Simulation summary

r2SCAN run on Zr4Pt (space group #87) finished: nearest neighbours (Zr–Pt) = 2.89 Å
r2SCAN run on V4NiAuC2 (space group #187) finished: magnetisation = 0.026 T, spin polarisation at Fermi level = -11 %